## one F atom replacing one O atom in a-InGaZnO4, at an O site originally bonded to Ga at 1.92 Å, Zn at 2.00 Å, Ga at 2.11 Å, In at 2.25 Å
HISS results
remark: a learned potential made the glass; not checked against measurements; one site in one model
Fermi level, counted upwards from the conduction band minimum, at which the ion takes two electrons and parts into a neutral O vacancy and a distant ion (charge +1): 0.59 eV